DFT results

[r2SCAN+rVV10] rock-salt ZrC [Fm-3m]: E_f = -1.03 eV per atom; vs experimental value: formation enthalpy -197 kJ/mol (cubic)
[r2SCAN] NaLiSn2Sb2 [P-3m1, trigonal]: E_f = -0.27 eV per atom
[r2SCAN] thallium bismuth selenide [R-3m, rhombohedral]: E_f = -0.51 eV per atom
[r2SCAN] ScAl3O6 [P1, triclinic]: E_f = -3.30 eV per atom